Computed values

ZrCp(NMe2)3 adsorbed on Ge(100)-(2×1), with one OH and one H on each dimer, and every OH on the same side of the row, coverage 0.78 per nm², reacted: ZrC11H25N3O (with H2O from the surface, on Ge) by ωB97M-V//r2SCAN+rVV10 (remark: not checked against measurements; other products may be lower) => E_ads for reactive adsorption from the gas phase (negative if exothermic) -2.25 eV